Simulation summary

compound & case & method & remark & E_seg relative to a substitutional site in bulk Al3Sc (negative if bound) [eV] \\
\hline
P on the Al site at the Σ11 (113)[1-10] symmetric tilt grain boundary in L1_2 Al3Sc & X_Al substitutional at the GB, distance to GB plane 1.4 Å, one X atom per 1.11 nm² & r²SCAN & not checked against measurements & -0.69 \\